First-principles data

orthorhombic MgZnSe₂ in #26 was studied in HSE06 hybrid DFT, where its formation enthalpy equals -1.13 eV/atom. orthorhombic NiBiTe in #31 was studied in DFT (PBEsol), where its formation enthalpy equals -0.19 eV/atom. monoclinic InGa₅As₃Sb₃ in #8 was studied in PET-OMat-S (machine-learned potential), where its formation enthalpy equals -0.20 eV/atom. monoclinic Ba₄Ge₂O in #11 was studied in HSE06 hybrid DFT, where its formation enthalpy equals -1.08 eV/atom. A 2D slab of rhombohedral YZnPS in #166 (1 layer) was studied in PET-OMAD-S (machine-learned potential) (remark: doubtful: it includes the strain energy of another functional's geometry), where its formation enthalpy equals -1.19 eV/atom. tetragonal Ag₇Al in #139 was studied in r²SCAN+SOC (remark: doubtful: it includes the strain energy of another functional's geometry), where its formation enthalpy equals -0.02 eV/atom. Within PET-OMat-S (machine-learned potential), rhombohedral Ni₃CuAl₃ in #160 is found to have a formation enthalpy of -0.10 eV/atom. Within rev-vdW-DF2, a sheet of Pb2Bi2S5 in P-3m1 (1 layer) is found to have a formation enthalpy of -0.53 eV/atom.